{"compound": "a-SiO₂ with 4.1 OH/nm²", "system": "etch step (*O)SiF3 + HCl(g) → *OH + SiClF3(g) (HCl breaking the last Si-O back bond; once the site has reacted with 1 HF), Si site with initial d(Si–F) = 1.56, 1.57, 1.57 Å and d(Si–O) = 1.59 Å, 1.45 nm² supercell", "method": "r2SCAN+rVV10", "remark": "one patch of a glass that a learned potential made; one site of one small amorphous model; the surface is metastable, as it has a lower form", "O-H distance of the newly formed bond in the product [Å]": 0.97}